Computed values

With r²SCAN, we obtain for Pt$_2$CuSn in #139 a modulus of rigidity of 58 GPa and an E of 158 GPa.

With r²SCAN, we obtain for NdScGe in #139 a modulus of rigidity of 48 GPa and an E of 118 GPa.

Calculations on Sc$_2$OsPt in #225 with r²SCAN yield a modulus of rigidity of 73 GPa and an E of 191 GPa.

Calculations on LaZnSbO in #129 with r2SCAN+rVV10 yield a modulus of rigidity of 29 GPa and an E of 76 GPa.

With r²SCAN, we obtain for Ba$_7$Al$_{10}$ in #166 a modulus of rigidity of 24 GPa and an E of 57 GPa.

Calculations on Ag$_2$CdSiSe$_2$S$_2$ in #7 with r²SCAN yield a modulus of rigidity of 15 GPa and an E of 42 GPa.

With r2SCAN+rVV10, we obtain for Ga2TeSe2 in Cc a modulus of rigidity of 22 GPa and an E of 55 GPa.

Measurements on ZrSi2 (Cmcm) find a Young's modulus of 262.82 GPa (293 K). Calculations on ZrSi2 in Cmcm with PBEsol yield a modulus of rigidity of 103 GPa and an E of 246 GPa.